{"formula": "Sr5InSe6", "sg": "C2/m", "xc": "r2SCAN+rVV10", "average QTAIM charge of Sr [e]": 1.50, "average QTAIM charge of In [e]": 0.91, "average QTAIM charge of Se [e]": -1.40}
{"formula": "NiAu3Zn6", "sg": "P21/m", "xc": "DFT-r2SCAN", "density of states at the Fermi level [per eV per atom]": 0.30}
{"formula": "La3Mg3IrPd2", "sg": "P-62m", "xc": "DFT-r2SCAN", "average QTAIM charge of La [e]": 1.30, "average QTAIM charge of Mg [e]": 1.32, "average QTAIM charge of Ir [e]": -3.60, "average QTAIM charge of Pd [e]": -2.13}
{"formula": "Y6GaSi2", "sg": "Immm", "xc": "DFT-r2SCAN", "ρ × λ (worst axis) [×10⁻¹⁶ Ω m²]": 79.9}